Calculated properties

When a sheet of MgGe2I6 (C2/m) (1 layer) is calculated with MS0, the electron affinity (EA) is 3.3 eV. When MoIr2Co (I4/mmm) is calculated with DFT-PBEsol, the net magnetization is 0.3 μ_B/atom. We ran DFT-PBEsol on a S atom occupying a Se lattice site (site 1 of 2) in Y8Ge3TeSe4 (R-3m) (1 in 8) and found that its average DOS within approximately ±0.4 eV of the Fermi level is 0.268 states/eV per atom. When K2PdZnCdCl8 (Cm) is calculated with DFT (r2SCAN) (remark: doubtful: it includes the strain energy of another functional's geometry), the formation energy referenced to the C2/m phases of K2PdZn2Cl8 and K2PdCd2Cl8 is 5.967 meV/atom.